Computed values

r2SCAN+rVV10 gives the reaction Si-H* + InMe2(dmp) → Si-InMe(dmp)* + CH4 (ligand exchange on a hydrogen-ended surface; dmp = 3-dimethylaminopropyl) on dimerized silicon (100)-(2×1) with one Si–H bond per dimer atom (1.18 nm² cell) (remark: its k-points omit Γ, so the gap may be too wide) a lowest unoccupied level of the slab (after the step, with any gaseous product gone, relative to vacuum) of -2.67 eV.
HSE06-D3(BJ)//r2SCAN+rVV10 predicts that the reaction O-H* + O-Nb(OEt)4* → (O)2Nb(OEt)3* + EtOH (later ligand exchange; following O-H* + Nb(OEt)5 → O-Nb(OEt)4* + EtOH; the grafted Nb is bonded to one O and one OH of the surface) on a-SiO<sub>2</sub> at a surface coverage of 4.1 OH/nm² (1.45 nm² cell) (remark: one patch of a glass that a learned potential made) has a lowest unoccupied level of the slab (after the step, with any gaseous product gone, relative to vacuum) of -2.01 eV.